Simulation summary

TiHfSb (I4/mmm) | rev-vdW-DF2 | average volume per atom: 20.9 Å^3/atom
Sb2O2Te (I4/mmm) | GGA-PBEsol | average volume per atom: 18.3 Å^3/atom